At the hybrid DFT (HSE06) level, NaAg<sub>3</sub>HfS<sub>4</sub> (space group #44) shows an energy relative to the P-43m order of 43.31 meV/atom. According to OFR2, ScB<sub>3</sub>N<sub>4</sub> (space group #38) (Ima2 atomic arrangement) (remark: doubtful: a label or description may not fit the structure that was computed) has an energy relative to the P-43m order of -187.5 meV/atom.